Computed values

ThCr2Si2-type As2LaPd2(1 0 0) slab, 8.7 Å film by PBE => mean nearest-neighbour distance 2.640 Å, film thickness t from the outermost nuclear positions 7.000 Å, minimum atomic pair distance r_min 2.500 Å
triclinic Ga4SSe2Te3 (P1) by PBEsol => formation energy from the elements -0.42 eV per atom